Relaxed structures from a DFT study of Sn on Cd's site at the Te core of the 30° Shockley partial in CdTe (F-43m)

They can include metastable forms and reference structures, such as a clean host or a free molecule. Learned potentials proposed many of the starting structures, and made any amorphous part.

The defect in the dipole's cell (Cd287SnTe288), relaxed in r2SCAN:
576
Lattice="24.8616 -22.7179 1.0841 23.4425 22.7179 -1.3517 0 0 18.5481" pbc="T T T"
Cd 33.196 11.891 -0.651
Cd 17.093 11.749 -0.557
Te 17.126 14.613 -0.552
Te 27.898 7.09 -0.454
Cd 22.492 7.995 -0.453
Cd 30.552 8.069 -0.523
Te 22.482 10.84 -0.487
Te 30.536 10.895 -0.54
Cd 25.158 11.796 -0.483
Te 25.176 14.635 -0.453
Cd 19.819 15.546 -0.469
Cd 27.854 15.608 -0.489
Cd 27.965 4.258 -0.362
Te 19.88 18.398 -0.384
Te 27.892 18.441 -0.397
Cd 22.576 19.363 -0.36
Te 30.884 -0.512 -0.137
Cd 17.559 0.367 -0.114
Cd 25.533 0.467 -0.147
Cd 33.491 0.515 -0.132
Cd 31.109 -3.352 0.1
Te 36.624 -4.217 0.2
Te 17.785 -8.053 0.345
Cd 36.604 -7.104 0.317
Cd 15.122 -3.235 0.297
Cd 39.333 -3.392 0.609
Cd 12.442 -7.02 0.652
Te 9.766 -8.011 0.757
Te 12.45 -4.214 0.801
Cd 7.132 -3.291 0.881
Te 39.592 -0.512 0.917
Te 47.58 -0.509 0.867
Cd 44.937 0.46 0.926
Te 7.216 -0.457 1.023
Cd 4.579 0.497 1.106
Te 4.861 3.329 1.333
Cd 39.954 4.376 1.33
Cd 7.581 4.256 1.354
Te 7.653 7.107 1.439
Te 39.932 7.177 1.417
Sn 13.162 0.095 1.477
Te 13.084 3.185 1.534
Cd 37.236 0.757 1.574
Te 37.253 3.512 1.643
Cd 10.374 7.969 1.557
Cd 34.543 8.136 1.636
Cd 13.073 11.774 1.635
Te 15.755 6.995 1.72
Te 34.541 10.945 1.657
Cd 15.784 4.115 1.772
Te 31.907 7.117 1.792
Cd 18.43 7.951 1.812
Te 18.441 10.813 1.768
Te 26.505 10.855 1.834
Cd 21.122 11.76 1.829
Cd 29.174 11.82 1.783
Te 29.174 14.647 1.824
Te 21.269 3.291 1.924
Cd 31.941 4.297 1.871
Te 23.861 7.069 1.872
Cd 26.528 8.02 1.862
Te 21.154 14.611 1.851
Cd 23.838 15.571 1.869
Cd 26.576 19.396 1.932
Te 29.317 3.291 1.964
Cd 23.933 4.23 1.962
Te 23.89 18.413 1.956
Cd 21.51 0.462 2.149
Te 18.873 -0.496 2.241
Te 26.886 -0.495 2.18
Te 34.873 -0.507 2.198
Cd 29.531 0.466 2.167
Cd 24.396 -18.45 2.447
Te 24.394 -4.261 2.367
Te 32.502 -4.272 2.433
Cd 19.025 -3.321 2.428
Cd 27.06 -3.329 2.362
Te 21.711 -19.43 2.521
Te 24.474 -15.614 2.53
Cd 27.161 -14.661 2.499
Te 27.182 -11.818 2.518
Cd 29.869 -10.89 2.533
Te 21.794 -8.034 2.535
Te 29.858 -8.04 2.484
Cd 24.464 -7.095 2.474
Cd 32.545 -7.134 2.541
Cd 35.191 -3.378 2.482
Cd 19.181 -14.626 2.629
Te 35.249 -11.877 2.615
Cd 21.831 -10.86 2.566
Te 16.387 -4.284 2.615
Te 19.157 -11.811 2.673
Te 37.949 -8.066 2.65
Cd 16.436 -7.091 2.662
Cd 40.646 -7.169 2.849
Cd 13.781 -10.844 2.86
Te 13.768 -8.035 2.937
Te 40.699 -4.3 2.926
Cd 43.414 -3.379 3.021
Cd 8.405 -7.1 3.083
Te 8.403 -4.286 3.189
Cd 11.065 -3.273 3.152
Te 43.589 -0.529 3.234
Cd 40.982 0.509 3.242
Te 3.251 -0.479 3.423
Cd 8.409 0.503 3.414
Cd 0.604 0.472 3.463
Te 10.956 -0.522 3.633
Te 41.182 3.312 3.633
Te 8.907 3.317 3.676
Cd 38.595 8.121 3.749
Cd 11.688 4.096 3.844
Te 11.698 6.987 3.879
Te 35.907 7.214 3.945
Cd 35.859 4.42 3.975
Cd 14.388 7.922 4.031
Te 14.406 10.802 3.964
Cd 33.184 11.866 3.988
Te 17.194 3.236 4.135
Te 19.809 7.043 4.141
Cd 30.545 8.056 4.114
Te 30.523 10.88 4.097
Cd 17.088 11.743 4.082
Te 17.124 14.608 4.086
Te 33.291 3.318 4.196
Cd 19.86 4.191 4.228
Te 27.89 7.081 4.182
Cd 22.484 7.987 4.186
Te 22.476 10.832 4.15
Cd 25.152 11.788 4.155
Te 25.168 14.627 4.185
Cd 19.816 15.543 4.171
Cd 27.845 15.599 4.151
Te 27.878 18.43 4.242
Te 14.809 -0.565 4.301
Te 25.307 3.291 4.292
Cd 27.958 4.251 4.274
Te 19.876 18.395 4.256
Cd 22.572 19.362 4.282
Te 22.877 -0.49 4.476
Te 30.884 -0.512 4.5
Cd 17.414 0.4 4.542
Cd 25.523 0.463 4.483
Cd 33.492 0.514 4.505
Cd 28.396 -18.445 4.739
Te 28.432 -4.268 4.69
Cd 31.108 -3.352 4.736
Cd 23.033 -3.319 4.681
Te 25.701 -19.412 4.761
Cd 20.427 -18.442 4.847
Te 28.488 -15.602 4.815
Cd 31.189 -14.676 4.846
Cd 25.84 -10.878 4.836
Te 25.816 -8.039 4.795
Cd 28.493 -7.112 4.796
Te 20.38 -4.268 4.753
Te 36.625 -4.22 4.836
Te 20.475 -15.616 4.939
Cd 23.156 -14.654 4.853
Te 23.161 -11.821 4.881
Te 31.217 -11.823 4.854
Cd 33.918 -10.925 4.932
Te 33.921 -8.054 4.868
Cd 20.443 -7.09 4.857
Cd 17.81 -10.863 4.996
Te 17.781 -8.049 4.977
Cd 36.604 -7.107 4.953
Cd 15.031 -3.282 4.952
Te 15.128 -11.788 5.167
Cd 39.333 -3.394 5.246
Cd 12.427 -7.103 5.281
Te 9.741 -8.04 5.393
Te 12.408 -4.305 5.407
Cd 7.12 -3.302 5.523
Te 47.577 -0.51 5.513
Te 39.594 -0.514 5.554
Cd 44.933 0.457 5.565
Te 7.118 -0.476 5.731
Cd 4.506 0.51 5.792
Cd 12.601 0.27 5.915
Te 4.858 3.336 5.973
Cd 7.591 4.25 6.005
Cd 39.955 4.377 5.968
Te 7.655 7.102 6.085
Te 39.932 7.177 6.054
Cd 37.239 0.757 6.21
Te 13.043 3.154 6.17
Cd 10.385 7.942 6.208
Te 37.254 3.512 6.28
Cd 34.541 8.13 6.274
Te 34.539 10.937 6.296
Cd 13.068 11.774 6.27
Cd 15.748 4.071 6.429
Te 15.74 6.964 6.362
Te 31.904 7.113 6.429
Te 18.435 10.8 6.405
Cd 29.177 11.827 6.42
Cd 31.938 4.293 6.507
Te 23.862 7.069 6.508
Cd 18.412 7.936 6.45
Cd 26.529 8.022 6.499
Te 26.508 10.857 6.471
Cd 21.116 11.752 6.467
Te 21.151 14.604 6.489
Te 29.185 14.654 6.459
Cd 23.834 15.565 6.509
Te 21.268 3.288 6.561
Te 29.314 3.289 6.6
Cd 23.931 4.229 6.599
Te 23.888 18.408 6.596
Cd 26.575 19.386 6.573
Te 18.858 -0.493 6.836
Te 26.88 -0.496 6.812
Te 34.876 -0.508 6.834
Cd 21.496 0.455 6.768
Cd 29.525 0.464 6.802
Te 24.394 -4.263 7.006
Cd 27.059 -3.33 6.999
Cd 24.392 -18.45 7.085
Cd 27.159 -14.662 7.136
Te 29.859 -8.04 7.119
Cd 24.463 -7.096 7.111
Te 32.503 -4.271 7.067
Cd 35.191 -3.379 7.118
Cd 18.999 -3.316 7.055
Te 21.708 -19.432 7.157
Te 24.473 -15.615 7.166
Te 27.182 -11.82 7.154
Cd 21.83 -10.862 7.204
Cd 29.868 -10.89 7.167
Te 21.793 -8.036 7.174
Cd 32.545 -7.134 7.173
Cd 19.18 -14.622 7.265
Te 35.251 -11.897 7.256
Te 19.154 -11.807 7.307
Te 37.948 -8.067 7.287
Cd 16.431 -7.095 7.296
Te 16.369 -4.292 7.25
Cd 13.78 -10.855 7.503
Cd 40.645 -7.17 7.486
Te 13.767 -8.049 7.583
Te 40.698 -4.3 7.564
Cd 8.415 -7.079 7.722
Cd 43.413 -3.378 7.661
Cd 11.098 -3.211 7.71
Te 8.437 -4.264 7.82
Te 43.589 -0.528 7.877
Cd 40.982 0.508 7.88
Cd 8.646 0.42 7.951
Te 3.217 -0.491 8.102
Cd 0.579 0.477 8.122
Te 11.237 -0.481 8.228
Te 8.924 3.28 8.312
Te 41.181 3.312 8.271
Cd 38.596 8.119 8.389
Cd 11.696 4.04 8.496
Te 11.71 6.951 8.53
Cd 35.859 4.42 8.612
Te 35.908 7.214 8.583
Te 14.405 10.806 8.599
Cd 33.186 11.873 8.623
Cd 14.384 7.928 8.663
Te 30.526 10.884 8.733
Cd 17.089 11.744 8.717
Te 17.124 14.609 8.723
Te 17.203 3.218 8.775
Te 33.291 3.319 8.833
Te 19.815 7.047 8.775
Te 27.892 7.083 8.819
Cd 22.49 7.991 8.821
Cd 30.546 8.06 8.75
Te 22.482 10.837 8.786
Cd 25.158 11.795 8.791
Te 25.18 14.634 8.821
Cd 19.817 15.543 8.808
Cd 27.858 15.608 8.785
Te 14.879 -0.58 8.898
Te 25.309 3.292 8.927
Cd 19.855 4.195 8.861
Cd 27.96 4.252 8.911
Te 19.878 18.396 8.894
Te 27.906 18.44 8.877
Cd 22.575 19.361 8.923
Te 22.869 -0.488 9.101
Te 30.887 -0.513 9.131
Cd 25.517 0.462 9.114
Cd 33.494 0.514 9.139
Cd 17.459 0.36 9.186
Te 28.434 -4.27 9.325
Cd 23.024 -3.317 9.314
Te 25.698 -19.408 9.4
Cd 28.395 -18.443 9.378
Te 25.819 -8.042 9.43
Cd 28.495 -7.113 9.432
Te 20.369 -4.261 9.379
Cd 31.11 -3.353 9.371
Cd 20.427 -18.445 9.484
Te 28.484 -15.6 9.456
Cd 23.158 -14.658 9.491
Cd 31.183 -14.67 9.481
Te 23.163 -11.825 9.517
Te 31.215 -11.818 9.491
Cd 25.841 -10.88 9.473
Te 33.919 -8.048 9.502
Cd 20.439 -7.084 9.492
Te 36.624 -4.219 9.474
Te 20.476 -15.619 9.572
Cd 17.81 -10.86 9.633
Cd 33.915 -10.917 9.558
Te 17.778 -8.046 9.614
Cd 36.604 -7.107 9.59
Cd 15.057 -3.26 9.611
Te 15.13 -11.79 9.81
Cd 12.427 -7.073 9.916
Cd 39.332 -3.393 9.883
Te 9.748 -8.033 10.029
Te 12.411 -4.278 10.01
Cd 7.147 -3.282 10.153
Te 39.591 -0.513 10.19
Te 47.57 -0.512 10.17
Cd 44.929 0.461 10.212
Te 7.238 -0.451 10.299
Cd 4.602 0.496 10.397
Te 4.869 3.331 10.605
Cd 7.593 4.249 10.614
Cd 39.953 4.376 10.606
Te 7.656 7.103 10.713
Te 39.932 7.176 10.694
Cd 37.235 0.757 10.848
Cd 10.375 7.97 10.814
Te 13.112 3.175 10.856
Te 37.253 3.511 10.918
Cd 34.543 8.136 10.911
Te 34.541 10.945 10.933
Cd 13.073 11.776 10.907
Cd 15.782 4.144 11.048
Te 15.765 7.016 10.997
Te 18.448 10.823 11.042
Cd 13.485 0.285 11.134
Cd 31.941 4.298 11.144
Te 23.867 7.075 11.145
Te 31.907 7.118 11.066
Cd 18.442 7.962 11.086
Cd 26.534 8.028 11.136
Te 26.513 10.864 11.108
Cd 21.13 11.767 11.102
Cd 29.182 11.834 11.057
Te 21.162 14.617 11.125
Te 29.194 14.663 11.097
Cd 23.847 15.575 11.144
Te 21.276 3.295 11.195
Te 29.318 3.293 11.236
Cd 23.939 4.235 11.235
Te 23.908 18.417 11.231
Cd 26.597 19.396 11.206
Te 26.892 -0.495 11.435
Cd 21.525 0.465 11.411
Cd 29.535 0.467 11.433
Te 18.892 -0.495 11.492
Te 34.872 -0.507 11.472
Te 24.397 -4.264 11.633
Cd 27.061 -3.329 11.632
Cd 24.394 -18.449 11.726
Cd 24.466 -7.097 11.744
Te 32.501 -4.271 11.706
Cd 19.021 -3.318 11.704
Te 21.709 -19.429 11.796
Te 24.472 -15.614 11.806
Cd 27.158 -14.66 11.778
Te 27.181 -11.818 11.794
Cd 21.833 -10.864 11.838
Cd 29.867 -10.888 11.806
Te 21.798 -8.039 11.803
Te 29.857 -8.039 11.759
Cd 32.545 -7.133 11.811
Cd 35.19 -3.377 11.755
Cd 19.182 -14.631 11.898
Te 35.249 -11.876 11.885
Te 19.159 -11.817 11.936
Te 37.949 -8.065 11.924
Cd 16.435 -7.099 11.94
Te 16.386 -4.293 11.897
Cd 13.781 -10.844 12.141
Cd 40.646 -7.168 12.123
Te 13.766 -8.035 12.217
Te 40.697 -4.299 12.201
Cd 43.412 -3.379 12.297
Cd 8.424 -7.071 12.357
Cd 11.138 -3.268 12.356
Te 8.455 -4.252 12.457
Te 43.581 -0.529 12.516
Cd 40.975 0.509 12.518
Cd 8.593 0.52 12.595
Te 3.279 -0.48 12.714
Te 11.206 -0.469 12.698
Cd 0.63 0.473 12.749
Te 8.947 3.34 12.941
Te 41.182 3.312 12.908
Cd 38.593 8.124 13.026
Cd 11.718 4.159 13.112
Cd 35.858 4.421 13.25
Te 11.706 7.032 13.153
Te 35.907 7.215 13.22
Te 14.412 10.819 13.239
Cd 14.403 7.942 13.308
Cd 33.191 11.886 13.26
Te 17.226 3.265 13.405
Te 19.826 7.062 13.416
Cd 30.552 8.069 13.387
Te 22.489 10.848 13.424
Te 30.532 10.894 13.371
Cd 17.096 11.754 13.356
Cd 25.166 11.803 13.429
Te 17.129 14.617 13.36
Cd 19.822 15.548 13.443
Cd 27.867 15.616 13.423
Te 33.29 3.32 13.471
Cd 19.892 4.213 13.505
Cd 27.967 4.261 13.547
Te 27.898 7.092 13.456
Cd 22.5 8.003 13.46
Te 25.188 14.643 13.459
Te 19.883 18.4 13.528
Te 27.922 18.45 13.515
Te 14.937 -0.527 13.612
Te 25.318 3.299 13.564
Cd 22.58 19.364 13.552
Te 22.919 -0.49 13.721
Cd 25.558 0.471 13.746
Te 30.881 -0.51 13.772
Cd 17.547 0.447 13.828
Cd 33.489 0.515 13.778
Cd 23.042 -3.319 13.949
Te 25.71 -19.41 14.036
Cd 28.407 -18.448 14.012
Te 20.392 -4.273 14.016
Te 28.431 -4.266 13.963
Cd 31.107 -3.35 14.009
Cd 20.427 -18.442 14.123
Te 28.49 -15.604 14.091
Cd 23.155 -14.653 14.129
Cd 31.189 -14.675 14.115
Te 31.216 -11.821 14.127
Cd 25.839 -10.875 14.112
Te 25.816 -8.037 14.069
Te 33.919 -8.048 14.14
Cd 20.451 -7.094 14.126
Cd 28.493 -7.109 14.07
Te 36.623 -4.217 14.11
Te 20.474 -15.615 14.213
Te 23.16 -11.82 14.156
Cd 33.915 -10.917 14.198
Te 17.796 -8.074 14.236
Cd 36.603 -7.105 14.226
Cd 15.062 -3.274 14.235
Cd 17.816 -10.885 14.263
Te 15.127 -11.785 14.449
Cd 39.331 -3.393 14.52
Cd 12.441 -7.068 14.557
Te 9.756 -8.017 14.668
Te 12.421 -4.26 14.675
Cd 7.165 -3.277 14.791
Te 39.588 -0.513 14.829
Te 47.58 -0.509 14.784
Cd 44.937 0.461 14.839
Te 7.292 -0.443 14.95
Cd 4.641 0.491 15.033
Cd 12.693 0.319 15.134
Te 4.879 3.329 15.242
Cd 39.954 4.377 15.242
Cd 7.599 4.253 15.26
Te 39.933 7.177 15.329
Te 13.055 3.193 15.443
Te 7.659 7.106 15.354
Cd 37.233 0.758 15.486
Cd 10.376 7.976 15.474
Cd 34.543 8.138 15.548
Cd 13.072 11.784 15.545
Te 37.253 3.513 15.555
Te 15.751 6.971 15.636
Te 34.54 10.947 15.569
Cd 15.774 4.077 15.699
Te 31.907 7.119 15.703
Cd 18.421 7.945 15.724
Te 18.442 10.809 15.679
Te 26.518 10.87 15.747
Cd 21.122 11.759 15.74
Cd 29.188 11.84 15.696
Te 29.198 14.67 15.736
Te 21.294 3.299 15.837
Cd 31.941 4.299 15.782
Te 23.875 7.084 15.783
Cd 26.542 8.035 15.774
Te 21.158 14.611 15.761
Cd 23.841 15.571 15.779
Cd 26.587 19.393 15.836
Te 29.318 3.294 15.874
Cd 23.952 4.246 15.873
Te 23.9 18.414 15.865
Cd 21.595 0.469 16.027
Te 18.974 -0.489 16.094
Te 26.885 -0.491 16.09
Te 34.87 -0.507 16.109
Cd 29.53 0.468 16.078
Te 24.396 -4.258 16.28
Te 32.501 -4.269 16.342
Cd 19.017 -3.312 16.318
Cd 27.062 -3.325 16.273
Te 21.712 -19.429 16.432
Cd 24.397 -18.45 16.358
Te 24.473 -15.614 16.441
Cd 27.16 -14.66 16.41
Te 27.181 -11.818 16.429
Cd 29.868 -10.888 16.441
Te 21.795 -8.034 16.449
Te 29.858 -8.038 16.394
Cd 24.464 -7.092 16.386
Cd 32.544 -7.132 16.448
Cd 35.19 -3.377 16.393
Cd 19.182 -14.625 16.541
Te 35.249 -11.87 16.528
Cd 21.831 -10.86 16.479
Te 16.406 -4.337 16.501
Te 19.157 -11.81 16.583
Te 37.95 -8.059 16.561
Cd 16.454 -7.133 16.556
Cd 13.776 -10.832 16.78
Cd 40.648 -7.165 16.76
Te 40.7 -4.296 16.837
Te 13.768 -8.022 16.864
Cd 43.415 -3.376 16.932
Cd 8.428 -7.063 16.999
Cd 11.144 -3.252 17.033
Te 8.461 -4.242 17.104
Te 43.588 -0.526 17.146
Cd 40.98 0.509 17.153
Te 3.263 -0.482 17.323
Cd 8.649 0.477 17.289
Te 11.277 -0.463 17.432
Cd 0.616 0.475 17.372
Te 41.183 3.312 17.544
Te 8.929 3.318 17.589
Cd 11.69 4.113 17.746
Cd 38.595 8.122 17.66
Te 15.088 -0.654 17.818
Te 11.707 6.999 17.796
Cd 35.858 4.422 17.886
Te 35.908 7.216 17.856
Cd 14.396 7.937 17.935
Te 14.409 10.813 17.873
Te 17.219 3.215 18.047
Te 19.818 7.051 18.049
Te 33.291 3.32 18.107
Cd 19.868 4.2 18.132
Te 25.316 3.297 18.205
Te 22.886 -0.482 18.397
Cd 28.405 -18.447 18.644
Te 28.432 -4.267 18.602
Cd 23.031 -3.312 18.591
Te 25.708 -19.409 18.671
Te 28.488 -15.603 18.725
Cd 25.84 -10.877 18.748
Te 25.817 -8.038 18.706
Cd 28.494 -7.111 18.708
Te 20.376 -4.257 18.654
Cd 20.428 -18.443 18.758
Cd 23.157 -14.655 18.765
Cd 31.184 -14.669 18.751
Te 23.162 -11.822 18.793
Te 31.215 -11.817 18.764
Cd 33.914 -10.912 18.839
Te 33.919 -8.044 18.778
Cd 20.442 -7.08 18.767
Te 20.476 -15.617 18.85
Cd 17.815 -10.865 18.911
Te 15.131 -11.786 19.078
